DFT results

Task: estimate the r2SCAN+rVV10 result for Ni5Zr3Te6 (space group Cm).
Answer: V/N 22.5 Å^3/atom

Q: What does DFT-HSE06 give for LiGeTaO5 (space group Cc)?
A: The calculated E_gap is 5.00 eV.

Task: estimate the r2SCAN+U result for Mn3InO5 (space group R3m).
Answer: V/N 12.5 Å^3/atom

Task: estimate the DFT-r2SCAN result for LiAlSi2N4 (space group I-4).
Answer: bulk modulus B 203 GPa